Simulation summary

HSE06 on r2SCAN geometries predicts that an O atom (bonded to 2 In and 1 Ga; 3.03 Å from the defect) at interstitial H (charge -1; as a hydroxyl; nearest metals Zn at 2.4 Å, In at 2.5 Å, In at 2.5 Å, In at 2.6 Å and Ga at 2.9 Å) in low-density a-InGaZnO4 model with ρ = 5.53 g·cm⁻³ (remark: such values missed their lab check; a learned potential made the glass; it may ionize in a larger cell; metals trap two of the electrons, and in HSE06 such forms are almost never as stable as charge +1) has a nuclear quadrupole coupling constant C_Q of ¹⁷O of 7.11 MHz.